First-principles data

half-Heusler IrHfSb was studied in HSE06, where its calculated smallest valence-to-conduction band separation at the same k-point equals 1.69 eV.

Within HSE06, YAgSe2 (R-3m) is found to have a calculated smallest valence-to-conduction band separation at the same k-point of 2.99 eV.